Calculated properties

formula	space group	functional	result
CsRbInCl3	C2/m	r2SCAN+rVV10	b-axis electron effective mass 0.43 m_0; m_e*[001] 0.84 m_0
HgFe2Br6Cl2	P-3	r2SCAN+U+rVV10	effective mass of electrons in the (001) plane 4.7 m_0; m_e*[001] 39 m_0
potassium dimesoperiodate (K4I2O9)	P6_3/mmc	DFT-r2SCAN	effective mass of electrons in the (001) plane 0.79 m_0; m_e*[001] 0.70 m_0
Ti17O24N6	C2	r2SCAN+U	electron effective mass at 2° from the a axis 5.8 m_0; b-axis electron effective mass 13 m_0; electron effective mass m_e* at 2° from the (001) normal 44 m_0
Na3Mn2CrS6	C2/m	DFT-r2SCAN	b-axis electron effective mass 0.94 m_0; conduction-band effective mass at 3° from [101] 1.1 m_0; conduction-band effective mass at 8° from [10−1] 2.1 m_0
ThPuBr6	R-3	r2SCAN+rVV10	effective mass of electrons in the (001) plane 16 m_0; m_e*[001] 15 m_0
Tl2SeBr2Cl4	I4/mmm	r2SCAN+rVV10	effective mass of electrons in the (001) plane 0.56 m_0; m_e*[001] 0.37 m_0
SnSe5	C2/m	r2SCAN+rVV10	effective electron mass along c* 0.21 m_0; b-axis electron effective mass 0.38 m_0; electron effective mass along the a axis 0.44 m_0
Cr2Te2Se	R-3m	r2SCAN+rVV10	effective mass of electrons in the (001) plane 1.0 m_0; m_e*[001] 1.3 m_0
NaYZnCl6	P-31c	r2SCAN+rVV10	effective mass of electrons in the (001) plane 1.2 m_0; m_e*[001] 3.8 m_0
Gd2W2O9	P-1	DFT-r2SCAN	conduction-band effective mass at 24° from [1−10] 2.7 m_0; electron mass 16° off the c-axis 5.5 m_0; conduction-band effective mass at 15° from [110] 21 m_0
C3H8N2O	P2_1/c	r2SCAN+rVV10	electron mass 11° off the c-axis 0.98 m_0; electron effective mass at 11° from the normal to the bc plane 3.1 m_0; b-axis electron effective mass 3.5 m_0
C9H7NS2	P2_1/c	r2SCAN+rVV10	conduction-band effective mass at 16° from [10−1] 3.9 m_0; b-axis electron effective mass 5.4 m_0; conduction-band effective mass at 31° from [101] 23 m_0
RbCd3Br7	C2/m	r2SCAN+rVV10	b-axis electron effective mass 0.28 m_0; conduction-band effective mass at 18° from [101] 0.32 m_0; conduction-band effective mass at 3° from [10−1] 0.46 m_0
Ba2BePuS5	Cmc2_1	r2SCAN+rVV10	electron effective mass along the a axis 3.5 m_0; b-axis electron effective mass 24 m_0; m_e*[001] 31 m_0
BaBe2SnCl8	R-3	r2SCAN+rVV10	effective mass of electrons in the (001) plane 2.1 m_0; m_e*[001] 1.4 m_0
C15H9Br3N2O4S	P-1	r2SCAN+rVV10	electron effective mass at 3° from the a axis 3.3 m_0; electron mass 7° off the c-axis 42 m_0
CdAu2O4	I4_1/a	DFT-r2SCAN	effective mass of electrons in the (001) plane 2.5 m_0; m_e*[001] 5.1 m_0
NaTbSiS4	P21/m	DFT-r2SCAN	b-axis electron effective mass 0.63 m_0; electron effective mass at 6° from the a axis 0.82 m_0; electron effective mass m_e* at 6° from the (001) normal 7.2 m_0
MgIn2Se2S2	R-3m	r2SCAN+rVV10	effective mass of electrons in the (001) plane 0.16 m_0; m_e*[001] 0.23 m_0
RbKWS4	P2_1/m	r2SCAN+rVV10	b-axis electron effective mass 0.80 m_0; electron effective mass m_e* at 14° from the (001) normal 3.6 m_0; electron effective mass at 14° from the a axis 15 m_0
NaCaUCl6	P-31c	r2SCAN+U	effective mass of electrons in the (001) plane 3.1 m_0; m_e*[001] 5.0 m_0
Sb2OSe2	C2/m	r2SCAN+rVV10	electron effective mass along the a axis 0.14 m_0; effective electron mass along c* 4.6 m_0; b-axis electron effective mass 5.1 m_0
NaLiSeO4	I-4	DFT-r2SCAN	effective mass of electrons in the (001) plane 0.69 m_0; m_e*[001] 0.62 m_0
La2MgVO6	R-3	r2SCAN+U	effective mass of electrons in the (001) plane 9.1 m_0; m_e*[001] 3.9 m_0
Cs3La2AcSe6	C2/m	r2SCAN+rVV10	electron effective mass m_e* at 5° from the (001) normal 0.61 m_0; m_e* perpendicular to that axis 0.54 m_0
Cs2NpSnTe4	P2/m	r2SCAN+rVV10	electron effective mass at 4° from the a axis 2.2 m_0; b-axis electron effective mass 4.5 m_0; electron effective mass m_e* at 4° from the (001) normal 23 m_0
MgCo2(PO4)2F2	P-1	r2SCAN+U	conduction-band effective mass at 22° from [10−1] 46 m_0
Sr3ThS7	Imm2	r2SCAN+rVV10	electron effective mass along the a axis 0.21 m_0; m_e*[001] 1.4 m_0; b-axis electron effective mass 48 m_0
NaPtAlO4	Imma	DFT-r2SCAN	b-axis electron effective mass 1.1 m_0; electron effective mass along the a axis 1.3 m_0; m_e*[001] 1.7 m_0
Cu(H3PO4)2(H2PO4)2	P-1	r2SCAN+rVV10	conduction-band effective mass at 18° from [1−1−1] 30 m_0
α-sodium metaaluminate	-	DFT-r2SCAN	effective mass of electrons in the (001) plane 0.43 m_0; m_e*[001] 0.41 m_0